DFT-LDA run on Hg₂Zn₄S₃Se₃ in P1, #1, neutral sulfur interstitial (Sᵢ), 24-atom supercell, elemental reference states (remark: doubtful: it includes the strain energy of another functional's geometry) finished: energy of formation = 1.02 eV
HSE06 hybrid DFT run on Y₂IrPdC in P4/mmm, #123, neutral vacant palladium site (VPd), 40-atom supercell, elemental reference states (remark: doubtful: it includes the strain energy of another functional's geometry) finished: energy of formation = 1.73 eV
r2SCAN meta-GGA run on TiPdNiGa in F-43m, #216, neutral vacant gallium site (VGa), 32-atom supercell, elemental reference states finished: energy of formation = 2.44 eV
DFT (PBEsol) run on Pd3Sn2S2 in I213, neutral Sn interstitial, 28-atom cell, from the pure elements finished: energy of formation = 1.75 eV
PET-OMat-S (machine-learned potential) run on NaYTl₂Cl₆ in R-3, #148, neutral vacant yttrium site (VY), 40-atom supercell, elemental reference states finished: energy of formation = 9.82 eV
r2SCAN+SOC run on Ta₂RhC in R-3m, #166, neutral vacant carbon site (VC), 28-atom supercell, elemental reference states (remark: doubtful: it includes the strain energy of another functional's geometry) finished: energy of formation = 2.59 eV
SevenNet-l3i5 (machine-learned potential) run on ordered Zr₀.₈₇₅Ti₀.₁₂₅N in P4/mmm, #123, neutral vacant zirconium site (VZr) (site 2 of 3), 32-atom supercell, elemental reference states finished: energy of formation = 3.29 eV
PET-OMat-S (machine-learned potential) run on Sn2Ge3Si7 in Pm, neutral Si vacancy (site 4 of 7), 24-atom cell, from the pure elements finished: energy of formation = 2.02 eV
DFT (PBEsol) run on K₄CdBr₆ in R-3c, #167, neutral copper in an interstitial position (Cuᵢ), 44-atom supercell, elemental reference states finished: energy of formation = 2.79 eV
DFT (PBEsol) run on AuAg₁₂Sn₃ in Amm2, #38, neutral antisite tin on the silver sublattice (SnAg) (site 6 of 7), 32-atom supercell, elemental reference states finished: energy of formation = 0.01 eV
HSE06 hybrid DFT run on In₂NP in Cm, #8, neutral vacant indium site (VIn) (site 1 of 6), 36-atom supercell, elemental reference states (remark: doubtful: it includes the strain energy of another functional's geometry) finished: energy of formation = 4.01 eV
rVV10 run on NbW₃S₆Se₂ in P-6m2, #187, neutral antisite selenium on the sulfur sublattice (SeS) (site 1 of 3), 36-atom supercell, elemental reference states finished: energy of formation = 0.61 eV
AM05 run on Ga₂Al₂AsSb₃ in Pmm2, #25, neutral antisite antimony on the arsenic sublattice (SbAs), 32-atom supercell, elemental reference states (remark: doubtful: it includes the strain energy of another functional's geometry) finished: energy of formation = 0.43 eV
HSE06 hybrid DFT run on Ba₂WAlO₆ in I4/mmm, #139, neutral vacant oxygen site (VO), 30-atom supercell, elemental reference states (remark: doubtful: it includes the strain energy of another functional's geometry) finished: energy of formation = 6.10 eV
DFT (PBEsol) run on Zn8SSe7 in Cm, neutral Se vacancy (site 3 of 5), 32-atom cell, from the pure elements (remark: doubtful: it relaxed to a cell whose proportions differ from the given one's by over 8%) finished: energy of formation = 3.52 eV
r2SCAN meta-GGA run on Ni₅GeS₂ in I4/mmm, #139, neutral antisite nickel on the germanium sublattice (NiGe), 32-atom supercell, elemental reference states (remark: doubtful: it includes the strain energy of another functional's geometry) finished: energy of formation = 1.40 eV